{"compound": "SrNaInHg", "space_group": "P4/nmm", "method": "PBE", "a-axis lattice constant [Å]": 5.438, "lattice parameter c [Å]": 8.173, "crystal density [g/cc]": 5.853, "average nearest-neighbor distance [Å]": 3.377}